Calculated properties

formula; system; method; remark; result
wurtzite Al₀.₆₇Sc₀.₃₃N with 2.08% Zn on the cation sublattice and 2.08% O on the anion sublattice; 0 GPa, one Al₃₁Sc₁₆ZnN₄₇O quasirandom supercell, spatially uniform +P to −P switching through P6_3/mmc; PBEsol; not checked against measurements; "switching barrier 53.2 meV per formula unit; energy of the reversed state relative to the start, with the dopants left in place 6.2 meV per formula unit"
zinc- and titanium-codoped wurtzite AlN, with 8.33% and 8.33% of cation sites occupied, respectively; (0001) thin film, -3% epitaxial strain, one Al₄₀Zn₄Ti₄N₄₈ SQS supercell, lowest unconstrained path found for ferroelectric switching of 48 f.u.; HSE06 on r2SCAN+rVV10 geometries; "not checked against measurements; may be too low"; switching barrier 86.1 meV per formula unit
wurtzite Al0.67Sc0.33N with P on 4.17% of the anion sites; stress-free, one quasi-random Al32Sc16P2N46 cell, lowest unconstrained path found for polarization reversal in 48 formula units; r2SCAN+rVV10; not checked against measurements; switching barrier 62.6 meV per formula unit
polar orthorhombic (Pca21) HfO2 with Nd on 6.25% of the cation sites and compensating vacancies on 1.56% of the O sites; (111) film at -2% biaxial strain, one quasi-random Hf30Nd2O63 cell, uniform polarization reversal with oxygen crossing the cation planes, through Pbcm; HSE06 on r2SCAN+rVV10 geometries; not checked against measurements; switching barrier 169.8 meV per formula unit
Hf₀.₂₅Zr₀.₇₅O₂ (polar orthorhombic Pca2₁) doped with Ba on 6.25% of the cation sublattice and charge-balanced by vacancies on 3.12% of O sites; zero pressure, single Zr₂₃Hf₇Ba₂O₆₂ SQS realization, lowest switching path found with all atoms free to move independently, 32 f.u.; HSE06 on r2SCAN+rVV10 geometries; not checked against measurements; switching barrier 32.4 meV per formula unit
sodium- and yttrium-codoped wurtzite ZnO, with 4.17% and 4.17% of cation sites occupied, respectively; 0 GPa, one Zn₄₄Na₂Y₂O₄₈ quasirandom supercell, spatially uniform +P to −P switching through P6_3/mmc; r²SCAN; not checked against measurements; "switching barrier 95.2 meV per formula unit; energy of the reversed state relative to the start, with the dopants left in place 4.1 meV per formula unit; spontaneous polarization (half the charge switched along c) 79.7 μC/cm²"
polar orthorhombic HfO₂ (space group Pca2_1) with 3.12% of the cations replaced by Al and 1.56% of the anions replaced by H; no applied stress, one quasirandom Hf₃₁AlO₆₃H supercell, single-domain homogeneous reversal by way of the T phase (P4_2/nmc); HSE06 on r2SCAN+rVV10 geometries; "not checked against measurements; the tetragonal structure is distorted"; switching barrier 69.8 meV per formula unit
polar Pca2₁ Hf₀.₅Zr₀.₅O₂ with anion-site N at 3.12% and charge-compensating O vacancies at 1.56% of the O sites; Hf₁₆Zr₁₆O₆₁N₂ SQS (one configuration), (111) film strained biaxially by 0%, collective polarization reversal with role reversal of polar and spacer layers; r²SCAN; not checked against measurements; "switching barrier 62.7 meV per formula unit; energy of the reversed state relative to the start, with the dopants left in place 34.0 meV per formula unit; spontaneous polarization (half the charge switched along c) 49.4 μC/cm²"
ZrO₂ in the polar orthorhombic Pca2_1 structure with Mg replacing 3.12% of the cations and O vacancies on 1.56% (compensating) and 3.12% (uncompensated) of the O sites; zero stress, single Zr₃₁MgO₆₁ SQS cell, homogeneous polarization switching with polar and spacer layers interchanged; r²SCAN; not checked against measurements; "switching barrier 36.4 meV per formula unit; energy of the reversed state relative to the start, with the dopants left in place 28.2 meV per formula unit; spontaneous polarization (half the charge switched along c) 44.9 μC/cm²"
HfO₂ (polar orthorhombic, No. 29) doped with Al and P on 3.12% and 3.12% of the cation sites respectively; zero pressure, single Hf₃₀AlPO₆₄ SQS realization, lowest switching path found with all atoms free to move independently, 32 f.u.; LDA; "not checked against measurements; a more distorted form of the stress-free polar phase is lower"; switching barrier 23.9 meV per formula unit
yttrium-substituted HfO₂ in the ferroelectric o-phase (Pca21) with a cation doping level of 12.5%, a compensating vacancy concentration of 3.12% of O sites and sequential dopant filling of adjacent (001) cation layers; stress-free Hf₂₈Y₄O₆₂ supercell, uniform polarization switching through the Pbcm phase, oxygen passing through the cation planes; r2SCAN+rVV10; "not checked against measurements; a more distorted form of the stress-free polar phase is lower; includes an atom's hop to another site"; "switching barrier 173.5 meV per formula unit; energy of the reversed state relative to the start, with the dopants left in place 21.1 meV per formula unit; spontaneous polarization (half the charge switched along c) 71.6 μC/cm²"
polar orthorhombic Hf₀.₇₅Zr₀.₂₅O₂ (space group 29) with a cation-site Si fraction of 6.25%; stress-free, single Hf₂₃Zr₇Si₂O₆₄ special quasirandom structure, collective polarization reversal through the Pbcm intermediate with oxygen crossing the cation planes; PBEsol; not checked against measurements; "switching barrier 187.2 meV per formula unit; energy of the reversed state relative to the start, with the dopants left in place -0.6 meV per formula unit; spontaneous polarization (half the charge switched along c) 80.4 μC/cm²"
HfO₂ (polar orthorhombic Pca2₁) doped with Sc on 6.25% of the cation sublattice and charge-balanced by vacancies on 1.56% of O sites; Hf₃₀Sc₂O₆₃ SQS (one configuration), (001) film strained biaxially by +1%, collective polarization reversal with role reversal of polar and spacer layers; LDA; not checked against measurements; "switching barrier 46.1 meV per formula unit; energy of the reversed state relative to the start, with the dopants left in place 11.2 meV per formula unit; spontaneous polarization (half the charge switched along c) 50.2 μC/cm²"
HfO₂ in the polar orthorhombic Pca2_1 structure with Sr replacing 3.12% of the cations and O vacancies on 1.56% (compensating) and 1.56% (uncompensated) of the O sites; zero pressure, single Hf₃₁SrO₆₂ SQS realization, lowest switching path found with all atoms free to move independently, 32 f.u.; HSE06 on r2SCAN+rVV10 geometries; "not checked against measurements; may be too high; a path that begins at a vacancy wasn't tried"; switching barrier 64.9 meV per formula unit
HfO₂ (polar orthorhombic Pca2₁) doped with Er on 6.25% of the cation sublattice and charge-balanced by vacancies on 1.56% of O sites; Hf₃₀Er₂O₆₃ SQS (one configuration), (001) film strained biaxially by +2%, collective polarization reversal with role reversal of polar and spacer layers; PBEsol; "not checked against measurements; probably an upper bound"; switching barrier 17.5 meV per formula unit
polar orthorhombic (Pca21) HfO2 with La on 6.25% of the cation sites and compensating vacancies on 1.56% of the O sites; (001) film at -2% biaxial strain, one quasi-random Hf30La2O63 cell, uniform polarization reversal through the tetragonal structure; PBEsol; "not checked against measurements; the tetragonal structure is distorted"; "switching barrier 70.0 meV per formula unit; energy of the reversed state relative to the start, with the dopants left in place 46.6 meV per formula unit; spontaneous polarization (half the charge switched along c) 52.8 μC/cm²"
Hf₀.₅Zr₀.₅O₂ (polar orthorhombic Pca2₁) doped with Ba on 3.12% of the cation sublattice and charge-balanced by vacancies on 1.56% of O sites; Zr₁₆Hf₁₅BaO₆₃ SQS (one configuration), (111) film strained biaxially by +3%, collective polarization reversal with role reversal of polar and spacer layers; PBEsol; not checked against measurements; "switching barrier 53.2 meV per formula unit; energy of the reversed state relative to the start, with the dopants left in place 10.6 meV per formula unit; spontaneous polarization (half the charge switched along c) 41.4 μC/cm²"
polar orthorhombic Hf₀.₂₅Zr₀.₇₅O₂ (space group 29) with a cation-site Ti fraction of 3.12%; zero pressure, single Zr₂₄Hf₇TiO₆₄ SQS realization, lowest switching path found with all atoms free to move independently, 32 f.u.; r2SCAN+rVV10; "not checked against measurements; its saddle is one of uniform reversal"; switching barrier 43.9 meV per formula unit
ZrO₂ (polar orthorhombic Pca2₁) doped with Ga on 6.25% of the cation sublattice and charge-balanced by vacancies on 1.56% of O sites; Zr₃₀Ga₂O₆₃ SQS (one configuration), (111) film strained biaxially by 0%, collective polarization reversal with role reversal of polar and spacer layers; r2SCAN+rVV10; not checked against measurements; "switching barrier 27.7 meV per formula unit; energy of the reversed state relative to the start, with the dopants left in place 21.4 meV per formula unit; spontaneous polarization (half the charge switched along c) 41.7 μC/cm²; spontaneous polarization (normal to the film) 24.3 μC/cm²"
HfO₂ (polar orthorhombic Pca2₁) doped with Mg on 6.25% of the cation sublattice and charge-balanced by vacancies on 3.12% of O sites; film orientation (001), biaxial strain -2%, one Hf₃₀Mg₂O₆₂ SQS, switching path: uniform, via Pbcm, oxygen through the cation planes; r2SCAN+rVV10; not checked against measurements; "switching barrier 150.3 meV per formula unit; energy of the reversed state relative to the start, with the dopants left in place 18.1 meV per formula unit; spontaneous polarization (half the charge switched along c) 69.4 μC/cm²"
ZrO₂ (polar orthorhombic Pca2₁) doped with Ca on 6.25% of the cation sublattice and charge-balanced by vacancies on 3.12% of O sites; (001) thin film, 0% epitaxial strain, one Zr₃₀Ca₂O₆₂ SQS supercell, lowest unconstrained path found for ferroelectric switching of 32 f.u.; r2SCAN+rVV10; "not checked against measurements; the polar phase is strongly distorted"; switching barrier 59.8 meV per formula unit
ZrO₂ (polar orthorhombic, No. 29) doped with Sr and Mo on 6.25% and 6.25% of the cation sites respectively; zero stress, single Zr₂₈Sr₂Mo₂O₆₄ SQS cell, homogeneous polarization switching with polar and spacer layers interchanged; LDA; not checked against measurements; "switching barrier 20.0 meV per formula unit; energy of the reversed state relative to the start, with the dopants left in place -4.9 meV per formula unit; spontaneous polarization (half the charge switched along c) 55.1 μC/cm²"
strontium- and hafnium-codoped wurtzite AlN, with 8.33% and 8.33% of cation sites occupied, respectively; 0 GPa, one Al₄₀Sr₄Hf₄N₄₈ quasirandom supercell, spatially uniform +P to −P switching through P6_3/mmc; HSE06 on r2SCAN+rVV10 geometries; not checked against measurements; switching barrier 256.1 meV per formula unit
wurtzite AlN with Hf on 6.25% of the cation sites and compensating vacancies on 2.08% of the cation sites; (0001) film at 0% biaxial strain, one quasi-random Al44Hf3N48 cell, uniform polarization reversal through the layered hexagonal structure; r2SCAN+rVV10; not checked against measurements; "switching barrier 352.8 meV per formula unit; energy of the reversed state relative to the start, with the dopants left in place 2.5 meV per formula unit; spontaneous polarization (half the charge switched along c) 128.3 μC/cm²"